At the r²SCAN+rVV10 level, an N atom (in a molecule with no bond to the surface; bonded to 2 C and Si) of intact adsorbed SiH(NMe2)3 on amorphous SiO2 with 4.1 OH per nm² (coverage 0.69 per nm²) (remark: one small patch, and a learned potential made the glass; the surface is metastable, as it has a lower form) shows a shortest bond length N-C of 1.45 Å, a longest bond length N-C of 1.46 Å, a bond length N-Si of 1.69 Å and a height above the adsorbate-free surface's top heavy atom of 0.4 Å.